According to r2SCAN+U, Mo3Ba2O10 (space group C2/m, no. 12) has a C44 of 57.4 GPa, a C55 of 54.0 GPa, a C66 of 65.8 GPa, a C15 of 7.3 GPa, a C25 of 1.3 GPa and a C35 of 8.8 GPa. According to r2SCAN+U, K2MnSO4F3 (space group P2_1/c, no. 14) has an electron occupation of the 2p subshell per oxygen atom of 4.9, a DOS-weighted average of E − E_VBM over occupied O 2p states of -3.33 eV, an electron occupation of the 2p subshell per fluorine atom of 5.7 and a DOS-weighted average of E − E_VBM over occupied F 2p states of -3.78 eV.